First-principles data

Within DFT-LDA, Hf2Ba3O7 (I4/mmm) is found to have a static dielectric constant (at 0 K) of 34.0. Within GGA-PBEsol, rhombohedral perovskite NbKO3 (remark: the same calculation in r2SCAN+rVV10 missed its lab check; the cell is polar, so this may be a frozen ferroelectric's response; one mode may be slightly unstable) is found to have a static dielectric constant (at 0 K) of 45.4. SnPbO3 (R3c) was studied in DFT-LDA (remark: not checked against measurements; the cell is polar, so this may be a frozen ferroelectric's response), where its static dielectric constant (at 0 K) equals 50.1. Ca4Hf3O10 (P21/c) was studied in r2SCAN+rVV10 with PBEsol's Born charges and ε∞ (remark: the Ruddlesden-Popper cell can't hold tilts that may lower it), where its static dielectric constant (at 0 K) equals 21.1.